alpha-quartz SiO$_{2}$, substitutional Al impurity at the Si site (Al$_\text{Si}$), charge 0, spin 1/2, about C1 symmetry, nucleus: O with 1 Si at 1.60 Å and 1 Al at 1.71 Å, 2.67 Å from the atom with the most spin | r2SCAN on HSE06 geometries (remark: HSE06, which gave the structure, may spread the hole too far; in a test radical the isotropic part was over 25% off the all-electron value) | isotropic hyperfine parameter a for ¹⁷O: -22.9 MHz | ¹⁷O axial hyperfine parameter b with A∥ = a + 2b: -26.9 MHz
monoclinic HfO$_{2}$ (P2$_{1}$/c), substitutional Ru impurity at the Hf site (Ru$_\text{Hf}$), charge 0, spin 1, about C1 symmetry, nucleus: O with 1 Ru at 2.11 Å and 3 Hf at 2.15 to 2.27 Å, 2.11 Å from the atom with the most spin | HSE06 | isotropic hyperfine parameter a for ¹⁷O: -6.48 MHz | ¹⁷O axial hyperfine parameter b with A∥ = a + 2b: 2.42 MHz | oxygen-17 quadrupole coupling constant (QCC): -2.77 MHz | asymmetry of the EFG tensor: 0.38 | spin-up minus spin-down electron count in the atom's Voronoi cell: 0.048 electrons | s contribution to the site's PAW-sphere spin magnetisation: 0.002 electrons
InGaZnO$_{4}$ (P2/m), substitutional vanadium impurity at the Ga site, Ga and Zn ordered in rows, charge +1, spin 1/2, about Cs symmetry, nucleus: O with 1 V at 1.86 Å, 1 Ga at 1.93 Å and 1 Zn at 2.04 Å, 1.86 Å from the atom with the most spin, mean of 2 alike | HSE06 | isotropic hyperfine parameter a for ¹⁷O: 1.46 MHz | ¹⁷O axial hyperfine parameter b with A∥ = a + 2b: -5.90 MHz | oxygen-17 quadrupole coupling constant (QCC): 5.18 MHz | asymmetry of the EFG tensor: 0.27 | spin-up minus spin-down electron count in the atom's Voronoi cell: 0.020 electrons | p-projected spin magnetization within the atom's PAW sphere: 0.007 electrons
alpha-Al$_{2}$O$_{3}$ (R$\bar{3}$c), O–O defect pair (O$_\text{i}$–O$_\text{i}$), charge -1, spin 1/2, about C1 symmetry, nucleus: O with 3 Al at 1.82 to 1.92 Å and 1 O at 1.90 Å, part of the defect, 1.9 Å from the atom with the most spin | HSE06 (remark: this charge is never the stable one) | isotropic hyperfine parameter a for ¹⁷O: -56.3 MHz | ¹⁷O axial hyperfine parameter b with A∥ = a + 2b: -78.2 MHz | oxygen-17 quadrupole coupling constant (QCC): -5.61 MHz | asymmetry of the EFG tensor: 0.49 | spin-up minus spin-down electron count in the atom's Voronoi cell: 0.440 electrons | s contribution to the site's PAW-sphere spin magnetisation: 0.010 electrons
monoclinic ZrO$_{2}$ (P2$_{1}$/c), H–vacancy defect pair (H$_\text{i}$–V$_\text{O}$), charge -2, spin 1/2, on the O site with 4 Zr at a mean 2.21 Å, about C1 symmetry, nucleus: O with 3 Zr at 2.05 to 2.15 Å, 5.19 Å from the atom with the most spin | r2SCAN on HSE06 geometries (remark: in a test radical the isotropic part was over 25% off the all-electron value) | isotropic hyperfine parameter a for ¹⁷O: -8.28 MHz | ¹⁷O axial hyperfine parameter b with A∥ = a + 2b: -0.98 MHz
β-Ga$_{2}$O$_{3}$, vacancy–Ge defect pair (V$_\text{Ga}$–Ge$_\text{Ga}$), charge 0, spin 1, on the Ga site with 4 O at a mean 1.84 Å and the Ga site with 4 O at a mean 1.84 Å, about C2h symmetry, nucleus: O with 4 Ga at 1.88 to 2.10 Å, 2.74 Å from the atom with the most spin, mean of 4 alike | PBEsol on HSE06 geometries | isotropic hyperfine parameter a for ¹⁷O: -1.02 MHz | ¹⁷O axial hyperfine parameter b with A∥ = a + 2b: -3.83 MHz | oxygen-17 quadrupole coupling constant (QCC): -2.15 MHz | spin-up minus spin-down electron count in the atom's Voronoi cell: 0.044 electrons